InGaZnO₄ (amorphous, quench rate = 270 K/ps), O atom (bonded to 2 In and 2 Zn; 3.87 Å from the defect) at interstitial H (charge +1; as a hydroxyl; nearest metals Ga at 2.3 Å, Zn at 2.5 Å, Zn at 2.7 Å, In at 2.8 Å and In at 3.5 Å) | LAK on r²SCAN geometries (remark: such values missed their lab check; a learned potential made the glass; includes a lasting rearrangement of the glass) | quadrupole coupling C_Q of ¹⁷O: -1.68 MHz
dissociative electron attachment to gas-phase RhBr₂ yielding Br⁻ and RhBr | CCSD(T)//ωB97X-D3(BJ) (remark: not checked against measurements) | thermochemical threshold energy at 0 K: -0.69 eV
N1 W1 (#221), Ru at an interstitial site | RPBE on r²SCAN geometries (remark: not checked against measurements) | solution energy (against bulk Ru): 1.94 eV
the aqueous cleavage of the Si-O bond of Si(OSi(OH)3)2(OH)-OSi(OH)3 (a cluster model of SiO2) by OH⁻, 3 further explicit waters, etchant at 1 mol/L, associative path | r²SCAN-D4/SMD//B3LYP-D4 (remark: this method missed its lab check) | Gibbs energy of the reactant complex relative to the separated reactants (25 °C): -56.9 kJ/mol | Gibbs energy of the first intermediate relative to the separated reactants (adduct, 25 °C): 12.1 kJ/mol | Gibbs energy of the second intermediate relative to the separated reactants (adduct, 25 °C): -3.6 kJ/mol | Gibbs energy of the third transition state relative to the separated reactants (Si-O breaks, 25 °C): 13.7 kJ/mol | Gibbs energy of the product complex relative to the separated reactants (25 °C): -36.4 kJ/mol
(Al,Ga):Hf₀.₅Zr₀.₅O₂, tetragonal P42/nmc, 6.25% Al plus 6.25% Ga cation-site substitution with compensating vacancies on 3.12% of O sites, fully relaxed, single Hf₁₄Zr₁₄Al₂Ga₂O₆₂ SQS | r²SCAN+rVV10 (remark: this method missed its lab check; the polar phase is strongly distorted; the tetragonal cell is distorted, and is tetragonal only on average) | energy relative to the polar Pca21 phase: -29.9 meV per formula unit
initially bare Si(100), with buckled dimers (p(2×2)), after adsorbing 1.7 HBr per nm², 1.18 nm² cell | RPBE//r²SCAN+rVV10 (remark: r2SCAN+rVV10 missed its lab check on level shifts) | shift of the vacuum level from the unmodified surface (against the potential deep in the slab): 0.14 eV
the reaction Ta(N(CH3)2)4* → Ta(N(CH3)2)3* + N(CH3)2* on Si-terminated TaSi2(10-12) | rev-vdW-DF2 (remark: this method puts whole depositions too far uphill) | reaction energy (each species adsorbed separately): -1.77 eV
As-for-Si substitution at the (110) twin interface in MnP-type NiSi, A = 0.68 nm² per solute | r²SCAN (remark: not checked against measurements; the fracture surfaces are metastable) | Rice-Wang change in the work of separation per solute atom (negative if embrittling) (solute left where the cleavage finds it): -0.65 eV | change in the work of separation per area (solute left where the cleavage finds it): -0.15 J/m² | free-surface segregation energy from a substitutional site in bulk NiSi (negative if bound) (solute left where the cleavage finds it): -0.81 eV
aqueous-phase reaction between Si(OH)(CH₃)(SiH₃)₂ and HF forming SiF(OH)(CH₃)(SiH₃) and SiH₄, un-ionized molecules at 1 M in pure water, without explicit solvation | ωB97M-V/SMD//B3LYP-D4 (remark: checked against only a few measurements; the continuum hydrates HF too weakly) | Gibbs energy of reaction at 25 °C: -154.8 kJ/mol | electronic energy of reaction: -148.1 kJ/mol
4-atom tantalum nucleus on the clean TiN(100) surface, prior to any reaction with the substrate | r²SCAN+rVV10 (remark: this method missed its lab check; the program warned about an electronic state) | energy of the heaped or upright form less the flat-lying form: 2.70 eV
dissociative electron attachment to gas-phase ClF₅ yielding F⁻ and ClF₄ | B2GP-PLYP-D3(BJ)//ωB97X-D3(BJ) (remark: not checked against measurements) | thermochemical threshold energy at 0 K: -1.74 eV
non-crystalline In-Zn oxide of metal composition In:Zn = 1:2, O atom (neighbours Zn at 1.97 Å (which has 4 O), Zn at 2.01 Å (3 O), In at 2.21 Å (5 O), In at 2.27 Å (6 O); 3.26 Å from the defect) at an O vacancy (charge +1; the missing O was bonded to 3 Zn; nearest metals Zn at 1.7 Å, Zn at 1.8 Å, Zn at 2.1 Å, Zn at 2.9 Å and Zn at 3.2 Å) | LAK on r²SCAN geometries (remark: not checked against measurements; a learned potential made the glass; it may ionize in a larger cell; this form is never the stable one in HSE06) | isotropic ¹⁷O hyperfine coupling: -54.8 MHz | principal ¹⁷O hyperfine value (smallest in size): -46.6 MHz | principal ¹⁷O hyperfine value (middle in size): -46.8 MHz | principal ¹⁷O hyperfine value (largest in size): -70.9 MHz